Simulation summary

Q: What does DFT (r2SCAN) give for a Mg-for-Si substitution next to a F-for-O substitution in low quartz (silica) (charge state -1) (remark: such values missed their lab check)?
A: The ΔEB(O 1s) w.r.t. perfect bulk (initial-state approx., 1 atom, 4.0 Å from defect center) is -0.61 eV, the ΔEB(O 1s) w.r.t. perfect bulk (initial-state approx., 1 atom, 4.3 Å from defect center) is -0.69 eV and the ΔEB(O 1s) w.r.t. perfect bulk (initial-state approx., 1 atom, 4.6 Å from defect center) is -1.09 eV.

Q: What does DFT (r2SCAN) give for an In-for-Zn substitution next to a Cu-for-Zn substitution in wurtzite zinc oxide [P63mc, no. 186] (charge state 0) (remark: such values missed their lab check)?
A: The ΔEB(O 1s) w.r.t. perfect bulk (initial-state approx., 1 atom, 1.2 Å from defect center) is 0.01 eV, the ΔEB(O 1s) w.r.t. perfect bulk (initial-state approx., 1 atom, 2.0 Å from defect center) is -0.34 eV, the O 1s ΔBE (initial state, defective minus perfect crystal, 2-atom average at 2.9 Å from the defect center) is 0.40 eV, the O 1s ΔBE (initial state, defective minus perfect crystal, 2-atom average at 3.0 Å from the defect center) is -0.17 eV, the ΔEB(O 1s) w.r.t. perfect bulk (initial-state approx., 1 atom, 3.7 Å from defect center) is 0.36 eV and the ΔEB(O 1s) w.r.t. perfect bulk (initial-state approx., 1 atom, 4.4 Å from defect center) is -0.07 eV.

Task: estimate the DFT (r2SCAN) result for F on O's site next to F on O's site in alpha-Al2O3 [R-3c] (charge 0) (remark: such values missed their lab check).
Answer: O 1s ΔBE (initial state, defective minus perfect crystal, 2-atom average at 4.9 Å from the defect center) 0.21 eV

Q: What does DFT (r2SCAN) give for a Sn-for-Hf substitution next to a C-for-O substitution in monoclinic hafnium oxide [P21/c, no. 14] (defect charge -2, O site with CN = 4, host d(O–Hf) = 2.14–2.25 Å) (remark: such values missed their lab check)?
A: The ΔEB(O 1s) w.r.t. perfect bulk (initial-state approx., 1 atom, 3.2 Å from defect center) is -0.37 eV, the ΔEB(O 1s) w.r.t. perfect bulk (initial-state approx., 1 atom, 3.3 Å from defect center) is -0.45 eV, the ΔEB(O 1s) w.r.t. perfect bulk (initial-state approx., 1 atom, 3.4 Å from defect center) is -0.61 eV, the ΔEB(O 1s) w.r.t. perfect bulk (initial-state approx., 1 atom, 3.5 Å from defect center) is -0.49 eV, the ΔEB(O 1s) w.r.t. perfect bulk (initial-state approx., 1 atom, 3.7 Å from defect center) is -0.45 eV and the ΔEB(O 1s) w.r.t. perfect bulk (initial-state approx., 1 atom, 5.0 Å from defect center) is -0.58 eV.

Q: What does DFT (r2SCAN) give for Al on Zr's site next to N on O's site in monoclinic ZrO2 [P21/c] (charge +2, on the O site with 3 Zr at 2.05 to 2.16 Å) (remark: such values missed their lab check)?
A: The oxygen 1s initial-state core-level shift (CLS) in binding energy with respect to the pristine crystal, for the one atom with the lower value among 2 inequivalent types 3.4 Å from the center of the defect is 0.32 eV, the O 1s BE(defective) − BE(pristine), initial state only, single atom, higher-valued of 2 kinds of site at 3.4 Å from the defect centre is 0.44 eV, the ΔEB(O 1s) w.r.t. perfect bulk (initial-state approx., 1 atom, 3.5 Å from defect center) is 0.73 eV, the ΔEB(O 1s) w.r.t. perfect bulk (initial-state approx., 1 atom, 4.2 Å from defect center) is 0.29 eV and the ΔEB(O 1s) w.r.t. perfect bulk (initial-state approx., 1 atom, 5.4 Å from defect center) is 0.64 eV.

Task: estimate the DFT (r2SCAN) result for O on the N site in Si2N2O (disilicon dinitride oxide) [Cmc21, no. 36] (charge state -1) (remark: such values missed their lab check).
Answer: ΔEB(O 1s) w.r.t. perfect bulk (initial-state approx., 1 atom, 0.6 Å from defect center) -1.70 eV, ΔEB(O 1s) w.r.t. perfect bulk (initial-state approx., 1 atom, 2.5 Å from defect center) -1.22 eV, ΔEB(N 1s) w.r.t. perfect bulk (initial-state approx., 1 atom, 2.6 Å from defect center) -0.89 eV, N 1s ΔBE (initial state, defective minus perfect crystal, 2-atom average at 2.7 Å from the defect center) -0.56 eV, ΔEB(O 1s) w.r.t. perfect bulk (initial-state approx., 1 atom, 2.9 Å from defect center) -0.89 eV and nitrogen 1s initial-state core-level shift (CLS) in binding energy with respect to the pristine crystal, for the one atom with the lower value among 2 inequivalent types 3.1 Å from the center of the defect -1.20 eV

Task: estimate the DFT (r2SCAN) result for a Rh-for-Hf substitution in ordered Hf0.5Zr0.5O2 [Pc, no. 7] (polar orthorhombic phase, alternating Hf/Zr (001) layers, charge state -1) (remark: such values missed their lab check).
Answer: ΔEB(O 1s) w.r.t. perfect bulk (initial-state approx., 1 atom, 3.7 Å from defect center) -0.13 eV and ΔEB(O 1s) w.r.t. perfect bulk (initial-state approx., 1 atom, 5.0 Å from defect center) -0.25 eV

Task: estimate the DFT (r2SCAN) result for an O self-interstitial next to a Sn-for-Ga substitution in monoclinic gallium oxide (defect charge -1, 3-fold O site (O–Ga 1.84–1.94 Å) and 6-fold Ga site (Ga–O 1.94–2.07 Å)) (remark: such values missed their lab check).
Answer: oxygen 1s initial-state core-level shift (CLS) in binding energy with respect to the pristine crystal, for the one atom with the lower value among 2 inequivalent types 3.4 Å from the center of the defect -0.83 eV, O 1s BE(defective) − BE(pristine), initial state only, single atom, higher-valued of 2 kinds of site at 3.4 Å from the defect centre -0.59 eV, ΔEB(O 1s) w.r.t. perfect bulk (initial-state approx., 1 atom, 3.5 Å from defect center) -0.15 eV, ΔEB(O 1s) w.r.t. perfect bulk (initial-state approx., 1 atom, 3.7 Å from defect center) -0.83 eV, ΔEB(O 1s) w.r.t. perfect bulk (initial-state approx., 1 atom, 5.4 Å from defect center) -0.57 eV and ΔEB(O 1s) w.r.t. perfect bulk (initial-state approx., 1 atom, 6.1 Å from defect center) -0.61 eV

Task: estimate the DFT (r2SCAN) result for a S-for-O substitution in MgO (magnesium oxide) [Fm-3m, no. 225] (charge state 0) (remark: such values missed their lab check).
Answer: O 1s ΔBE (initial state, defective minus perfect crystal, 10-atom average at 3.0 Å from the defect center) -0.06 eV, ΔEB(O 1s) w.r.t. perfect bulk (initial-state approx., 1 atom, 4.2 Å from defect center) 0.13 eV and O 1s ΔBE (initial state, defective minus perfect crystal, 5-atom average at 4.3 Å from the defect center) 0.13 eV

Task: estimate the DFT (r2SCAN) result for an Al-for-Y substitution in cubic yttrium oxide (defect charge 0, Y site with CN = 6, host d(Y–O) = 2.25–2.33 Å) (remark: such values missed their lab check).
Answer: O 1s ΔBE (initial state, defective minus perfect crystal, 2-atom average at 1.8 Å from the defect center) 0.15 eV, O 1s ΔBE (initial state, defective minus perfect crystal, 2-atom average at 1.9 Å from the defect center) 0.11 eV and O 1s ΔBE (initial state, defective minus perfect crystal, 2-atom average at 2.8 Å from the defect center) -0.48 eV

Task: estimate the DFT (r2SCAN) result for a W-for-In substitution in bixbyite indium oxide (defect charge +3, In site with CN = 6, host d(In–O) = 2.13–2.23 Å) (remark: such values missed their lab check).
Answer: O 1s ΔBE (initial state, defective minus perfect crystal, 4-atom average at 1.9 Å from the defect center) 2.11 eV, O 1s ΔBE (initial state, defective minus perfect crystal, 2-atom average at 2.1 Å from the defect center) 1.54 eV and O 1s ΔBE (initial state, defective minus perfect crystal, 2-atom average at 3.8 Å from the defect center) 1.12 eV

Task: estimate the DFT (r2SCAN) result for an In-for-Sn substitution next to a F-for-O substitution in rutile tin dioxide (charge state 0) (remark: such values missed their lab check).
Answer: ΔEB(O 1s) w.r.t. perfect bulk (initial-state approx., 1 atom, 2.1 Å from defect center) -0.10 eV, O 1s ΔBE (initial state, defective minus perfect crystal, 2-atom average at 2.3 Å from the defect center) -0.31 eV, ΔEB(O 1s) w.r.t. perfect bulk (initial-state approx., 1 atom, 2.6 Å from defect center) -0.46 eV, O 1s ΔBE (initial state, defective minus perfect crystal, 2-atom average at 3.1 Å from the defect center) 0.17 eV, oxygen 1s initial-state core-level shift (CLS) in binding energy with respect to the pristine crystal, for the one atom with the lower value among 2 inequivalent types 3.2 Å from the center of the defect -0.46 eV and initial-state O 1s core-level binding energy shift relative to the pristine crystal, averaged over 2 atoms at 3.2 Å from the defect center (higher value of 2 inequivalent site types at that distance) 0.09 eV

Task: estimate the DFT (r2SCAN) result for an Al-for-Ti substitution in antiferrodistortive strontium titanate (charge state -1) (remark: such values missed their lab check).
Answer: initial-state O 1s core-level binding energy shift relative to the pristine crystal, averaged over 3 atoms at 1.9 Å from the defect center (lower value of 2 inequivalent site types at that distance) -0.24 eV, initial-state O 1s core-level binding energy shift relative to the pristine crystal, averaged over 3 atoms at 1.9 Å from the defect center (higher value of 2 inequivalent site types at that distance) -0.19 eV and ΔEB(O 1s) w.r.t. perfect bulk (initial-state approx., 1 atom, 4.4 Å from defect center) -0.10 eV

Task: estimate the DFT (r2SCAN) result for interstitial H in HfSiO4 [I41/amd] (charge -1) (remark: such values missed their lab check).
Answer: O 1s ΔBE (initial state, defective minus perfect crystal, 2-atom average at 2.0 Å from the defect center) -0.54 eV, O 1s ΔBE (initial state, defective minus perfect crystal, 4-atom average at 2.2 Å from the defect center) -0.58 eV, O 1s ΔBE (initial state, defective minus perfect crystal, 2-atom average at 3.3 Å from the defect center) -0.73 eV and O 1s ΔBE (initial state, defective minus perfect crystal, 3-atom average at 3.5 Å from the defect center) -0.22 eV

Task: estimate the DFT (r2SCAN) result for Mg on Zn's site next to interstitial H in InGaZnO4 [P2/m] (Ga and Zn ordered in rows, charge +1) (remark: such values missed their lab check).
Answer: ΔEB(O 1s) w.r.t. perfect bulk (initial-state approx., 1 atom, 1.1 Å from defect center) 1.63 eV, ΔEB(O 1s) w.r.t. perfect bulk (initial-state approx., 1 atom, 1.8 Å from defect center) 0.11 eV, ΔEB(O 1s) w.r.t. perfect bulk (initial-state approx., 1 atom, 2.6 Å from defect center) 0.07 eV, ΔEB(O 1s) w.r.t. perfect bulk (initial-state approx., 1 atom, 2.7 Å from defect center) 0.08 eV, ΔEB(O 1s) w.r.t. perfect bulk (initial-state approx., 1 atom, 2.8 Å from defect center) 0.68 eV and ΔEB(O 1s) w.r.t. perfect bulk (initial-state approx., 1 atom, 2.9 Å from defect center) 0.34 eV

Q: What does DFT (r2SCAN) give for a vacancy of O next to a vacancy of Si in ZrSiO4 [I41/amd] (charge -2) (remark: such values missed their lab check)?
A: The ΔEB(O 1s) w.r.t. perfect bulk (initial-state approx., 1 atom, 2.0 Å from defect center) is -1.64 eV, the O 1s ΔBE (initial state, defective minus perfect crystal, 2-atom average at 2.2 Å from the defect center) is -2.16 eV, the O 1s ΔBE (initial state, defective minus perfect crystal, 2-atom average at 3.0 Å from the defect center) is -0.47 eV, the O 1s ΔBE (initial state, defective minus perfect crystal, 3-atom average at 3.1 Å from the defect center) is -0.14 eV, the ΔEB(Si 2p) w.r.t. perfect bulk (initial-state approx., 1 atom, 3.4 Å from defect center) is -0.36 eV and the ΔEB(O 1s) w.r.t. perfect bulk (initial-state approx., 1 atom, 3.5 Å from defect center) is -0.60 eV.

Task: estimate the DFT (r2SCAN) result for a Si-for-La substitution in hexagonal lanthanum oxide (charge state -1) (remark: such values missed their lab check).
Answer: O 1s ΔBE (initial state, defective minus perfect crystal, 2-atom average at 1.7 Å from the defect center) 0.36 eV, ΔEB(O 1s) w.r.t. perfect bulk (initial-state approx., 1 atom, 1.8 Å from defect center) 0.59 eV, ΔEB(O 1s) w.r.t. perfect bulk (initial-state approx., 1 atom, 3.4 Å from defect center) -0.41 eV, initial-state chemical shift of the oxygen 1s binding energy, referenced to the perfect host, for the atom with the 3rd highest value among 3 distinct kinds located 3.5 Å from the centre of the defect -0.48 eV, O 1s BE shift vs. defect-free bulk in the initial-state approximation (single atom 3.5 Å from the defect centre, 2nd highest in value of 3 environments at this distance) -0.41 eV and initial-state O 1s BE shift vs. pristine bulk (one atom at 3.5 Å from the defect center, highest-valued of 3 distinct environments there) -0.14 eV